DFT results

monolayer YOBr stacked on monolayer SnSe2 by r2SCAN+rVV10 with HSE06 band edges (remark: this method failed a lab check: barrier for holes) -> valence band offset of SnSe2 with respect to YOBr 1.53 eV